First-principles data

| Crystal | Symmetry | Case | Theory | Remark | Result |
|---|---|---|---|---|---|
| K2PtSb2 | Cmcm | - | DFT (PBEsol) | doubtful: the gap is so narrow that the bands may be crossed or inverted | calculated smallest direct gap 0.109 eV |
| tetragonal Au6Cu | No. 139 | - | BEEF-vdW | doubtful: it includes the strain energy of another functional's geometry | ΔH_f 0.0 eV/atom |
| rhombohedral Sc4CoPd2Zn | No. 166 | V_{Sc}⁰ (next to 1 Co, 4 Pd, 6 Sc and 3 Zn), 32-atom cell, chemical potentials of the pure elements | DFT (PBEsol) | - | E_form 2.2 eV |
| Pd14CuBi | Amm2 | neutral Cu-on-Pd antisite (site 1 of 7), 32-atom cell | HSE06 hybrid DFT | - | D(E) averaged from about 0.4 eV below to about 0.4 eV above E_F 0.887 states/eV per atom |
| monoclinic Sr3Ag8Sn | No. 8 | Ar_{i}⁰, periodic cell with 36 atoms | r²SCAN+SOC | - | D(E) averaged from about 0.4 eV below to about 0.4 eV above E_F 0.382 states/eV per atom |
| rhombohedral Ga3AlN3P | No. 160 | As_{N}, site fraction 1/12 | PBEsol+D3(BJ) | doubtful: it includes the strain energy of another functional's geometry | ΔE_sub 1.7 eV |
| tetragonal FeNiAu2 | No. 99 | Ag_{Ni}, site fraction 1/8 | HSE06 hybrid DFT | - | D(E) averaged from about 0.4 eV below to about 0.4 eV above E_F 0.306 states/eV per atom; spin polarization near the Fermi level -27.07 %; total spin magnetic moment of the cell 31.52 μB; maximum atom-resolved spin moment 3.428 μB |
| monoclinic Ni2Cu3In5 | No. 8 | - | r2SCAN meta-GGA | - | D(E) averaged from about 0.4 eV below to about 0.4 eV above E_F 0.322 states/eV per atom |
| Ca2PbBr6 | - | S_{Br} (next to 1 Ca and 2 Pb) in a sheet, site fraction 1/18 | r²SCAN+rVV10 | - | conduction band minimum below the vacuum level 6.6 eV |
| orthorhombic IrPdGe2 | No. 31 | B_{i}⁰, 32-atom cell, chemical potentials of the pure elements | rev-vdW-DF2 | doubtful: it includes the strain energy of another functional's geometry | E_form 2.1 eV |
| orthorhombic ScNbPt2Sn2 | No. 31 | Sn_{Pt}⁰ (next to 1 Nb, 3 Sc and 4 Sn), periodic cell with 24 atoms | HSE06 hybrid DFT | doubtful | calculated largest E_g near the Fermi energy 0.215 eV |
| cubic V2MoCr | No. 225 | (110) surface plane, t_film = 8.4 Å | MACE-MPA-0 (machine-learned potential) | - | γ_surf 2.6 J/m^2 |